DFT results

Compound  Space group  System  Method  Remark  Result  experimental value
half-Heusler MgCuSb  F-43m  -  mBEEF  -  E_form -0.36 eV per atom  -
HfPd3Au2  Cmmm  -  HSE06 hybrid DFT  -  E_form -0.69 eV per atom  -
cinnabar (HgS)  P3221  -  rev-vdW-DF2  doubtful: two programs disagree under rev-vdW-DF2  theoretical Eg 1.31 eV  band gap = 2.1 eV (cinnabar (alpha), direct)
tetragonal CaMgAu2  P4/mmm  -  AM05  -  near-Fermi-level density of states (DOS, window half-width ≈ 0.2 eV) 0.398 states/eV per atom; avg. Fermi velocity vF 8.136 10⁵ m/s  -
Co3Ge  I4/mmm  -  HSE06 hybrid DFT  -  total magnetic moment per atom 1.21 Bohr magnetons per atom  -
wolframite nickel(II) tungstate  -  (010) biaxial strain, ε = +1.5%  SCAN+rVV10  not the ground state  total magnetic moment per atom 0.33 Bohr magnetons per atom  -
orthorhombic Zr2Fe2Al  Immm  +3% strain applied along the [100] axis  DFT-LDA  -  average volume per atom 15.5 Å3/atom  -
orthorhombic GaAl2As3  Pmn21  -  rVV10  -  theoretical direct gap Eg,dir 1.220 eV  -
tetragonal Zr2WNi  P4/mmm  -  SevenNet-l3i5 (machine-learned potential)  -  E_form -0.15 eV per atom  -
In2BP3  Imm2  -  r2SCAN meta-GGA  -  effective mass of electrons 0.34 m_e  -
orthorhombic Ta4CuNiAl4  Amm2  -  PET-OMat-S (machine-learned potential)  -  lowest ω_opt(Γ) (< 0 if imaginary) 81.69 1/cm  -
triclinic In2P2S2Te3Se3  P1  -  SCAN+rVV10  -  hole effective mass mh* harmonically averaged over directions 0.675 m_e  -
orthorhombic Mg3Zn2Cu  Cmmm  -  r²SCAN+rVV10  -  E_form -0.05 eV per atom  -
orthorhombic Al3P2As  Imm2  -  r2SCAN meta-GGA  -  lowest ω_opt(Γ) (< 0 if imaginary) 119.9 1/cm; Tr(κL)/3 at 300 K 52.33 W/m-K; average κL at 300 K (isotopically pure) 52.33 W/m-K  -
antifluorite potassium sulphide  -  +3% strain applied along the [111] axis  HSE06@PBE  -  theoretical direct gap Eg,dir 3.492 eV  -
monoclinic AlB3N3As  Cm  -  HSE06 hybrid DFT  doubtful  theoretical Eg 0.43 eV  -